Computed values

Compound; Symmetry; Theory; Remark; Result
SnCuYSeS₂; No. 9; BEEF-vdW; -; "hole effective mass (harmonic mean over directions) 0.916 m₀; mixing enthalpy with respect to Ama2 YCuSnS₃ and Ama2 YCuSnSe₃ -0.441 meV/atom"
Li2AcBSeS3; Cm; AK13; -; hole effective mass (harmonic mean over directions) 0.965 m₀
Al₃GaSb₂As₂; No. 25; DFT (PBEsol); -; "hole effective mass (harmonic mean over directions) 0.157 m₀; isotropic shear modulus μ (Hill approximation) 34.03 GPa; VRH Young's modulus 86.11 GPa; highest Gamma-point phonon wavenumber of the calculated cell 347.2 cm⁻¹; mixing enthalpy with respect to Pmm2 GaAl₃As₄ and Pmm2 GaAl₃Sb₄ 32.62 meV/atom; VRH Poisson's ratio 0.265"
ZnCdBe₂Te₄; No. 82; DFT (r2SCAN); -; hole effective mass (harmonic mean over directions) 0.285 m₀
Y₂Se₃; No. 12; DFT (r2SCAN); -; hole effective mass (harmonic mean over directions) 0.550 m₀
MoWZn₂N₄; No. 187; DFT (LDA); doubtful: the gap is so narrow that the bands may be inverted; hole effective mass (harmonic mean over directions) 0.739 m₀
Au₄K₆BrCl; No. 139; r2SCAN+SOC; -; hole effective mass (harmonic mean over directions) 0.243 m₀
TiCu₃LiS₄; No. 215; DFT (r2SCAN); -; hole effective mass (harmonic mean over directions) 0.775 m₀
Bi3ScS3Te3; Pm; MS-B86bl; -; hole effective mass (harmonic mean over directions) 0.277 m₀
Mg₃CaTe₄; No. 221; TM; -; "hole effective mass (harmonic mean over directions) 0.298 m₀; mixing enthalpy with respect to Fm3̄m CaTe and Fm3̄m MgTe 47.78 meV/atom"
CaH₄Se₂Br₂; No. 12; TASK; -; hole effective mass (harmonic mean over directions) 1.734 m₀
CdAg₂SiSe₄; No. 31; DFT (PBEsol); -; "hole effective mass (harmonic mean over directions) 0.302 m₀; isotropic shear modulus μ (Hill approximation) 15.24 GPa; VRH Young's modulus 41.83 GPa; highest Gamma-point phonon wavenumber of the calculated cell 414.9 cm⁻¹; VRH Poisson's ratio 0.373; speed of sound (longitudinal, polycrystalline) 3.659 km s⁻¹"
MoZnSrBaO₆; No. 216; DFT (LDA); doubtful; hole effective mass (harmonic mean over directions) 0.722 m₀
YPbSnI₇; No. 8; DFT (PBEsol); -; "hole effective mass (harmonic mean over directions) 1.733 m₀; isotropic shear modulus μ (Hill approximation) 7.87 GPa; VRH Young's modulus 19.34 GPa; VRH Poisson's ratio 0.229; speed of sound (longitudinal, polycrystalline) 2.034 km s⁻¹"
HgMg₄O₅; No. 87; AM05; doubtful; hole effective mass (harmonic mean over directions) 1.836 m₀
CsNO2; Imm2; DFT (r2SCAN); doubtful; hole effective mass (harmonic mean over directions) 2.946 m₀
C₂MgN₂S₂; No. 14; OFR2; -; hole effective mass (harmonic mean over directions) 2.285 m₀
AuSr₂N; No. 166; DFT (r2SCAN); doubtful: two programs disagree under PBEsol; hole effective mass (harmonic mean over directions) 1.677 m₀
GeBiTe3; P-31m; SCAN+rVV10; -; hole effective mass (harmonic mean over directions) 0.220 m₀
Pb₂Se₃S; No. 6; GLLB-SC; -; hole effective mass (harmonic mean over directions) 0.369 m₀
Al₃InP₃Sb; No. 25; DFT (PBEsol); doubtful; hole effective mass (harmonic mean over directions) 0.253 m₀
BaCa3ZnTe5; Cm; DFT (PBEsol); -; hole effective mass (harmonic mean over directions) 0.359 m₀
Na2ZnO2; I4/mmm; EV93; doubtful; hole effective mass (harmonic mean over directions) 2.180 m₀
Ba₄SiGeO₄Se₄; No. 6; r2SCAN+rVV10; doubtful; hole effective mass (harmonic mean over directions) 0.877 m₀
HfSn2PtS8; C2/m; GLLB-SC; doubtful; hole effective mass (harmonic mean over directions) 1.084 m₀
GaIn₄P₅; No. 160; DFT (r2SCAN); -; hole effective mass (harmonic mean over directions) 0.181 m₀
NaRbO; No. 166; hybrid DFT (HSE06); doubtful; hole effective mass (harmonic mean over directions) 8.955 m₀
TlCs₃F₄; No. 160; optB88-vdW; -; "hole effective mass (harmonic mean over directions) 0.982 m₀; isotropic shear modulus μ (Hill approximation) 10.18 GPa; VRH Young's modulus 27.49 GPa; c11 44.80 GPa; c12 23.94 GPa"
PtBaSO₆; No. 149; DFT (r2SCAN); -; hole effective mass (harmonic mean over directions) 3.003 m₀
Zn₃CdSeTe₃; No. 38; PBEsol+D3(BJ); -; "hole effective mass (harmonic mean over directions) 0.189 m₀; isotropic shear modulus μ (Hill approximation) 21.46 GPa; VRH Young's modulus 57.08 GPa; VRH Poisson's ratio 0.330; speed of sound (longitudinal, polycrystalline) 3.774 km s⁻¹"
InKO₂; No. 194; DFT (r2SCAN); doubtful; hole effective mass (harmonic mean over directions) 1.761 m₀
ZnAg₂GeS₃Te; No. 8; hybrid DFT (HSE06); doubtful; hole effective mass (harmonic mean over directions) 0.729 m₀